Compound & System & Theory & Remark & Mean O 1s binding energy shift in the initial-state approximation, relative to the same atoms without the defect [eV] \\
\hline
amorphous In-Ga-Zn oxide (In:Ga:Zn = 5:1:3) & 18 O atoms (those within 4 Å of the defect) at an O vacancy with one H 3.0 Å away (charge -1; as H on metal; the missing O was bonded to 1 Ga and 2 Zn; the metals nearest to the vacant site are Ga at 1.6 Å, Zn at 1.7 Å, Zn at 2.0 Å, Zn at 3.0 Å and Zn at 3.2 Å) & r²SCAN & not checked against measurements; a learned potential made the glass; it may ionize in a larger cell; metals trap two of the electrons, and in HSE06 such forms are almost never as stable as charge +1; without the cell's charged background, about 0.2 eV higher per unit of positive charge & -0.15 \\
a-InGaZnO (In:Ga:Zn = 2:1:3) & 20 non-hydroxyl O atoms (those within 4 Å of the defect) at an O vacancy with two H 3.6 and 3.9 Å away (charge +2; as one H on metal and a hydroxyl; the missing O was bonded to 1 In and 3 Zn; the metals nearest to the vacant site are Zn at 1.7 Å, Zn at 2.2 Å, Zn at 2.2 Å, In at 2.5 Å and Zn at 3.0 Å) & r²SCAN & not checked against measurements; a learned potential made the glass; without the cell's charged background, about 0.2 eV higher per unit of positive charge & 0.12 \\